r2SCAN+rVV10 run on rhombohedral Ba3LaInS6 (space group R-3c) finished: shear modulus = 30.0 GPa, elastic modulus = 75.8 GPa, transverse contraction ratio = 0.26, density = 4.73 g/cm3, bulk modulus under hydrostatic loading = 52.7 GPa, A^U = 0.16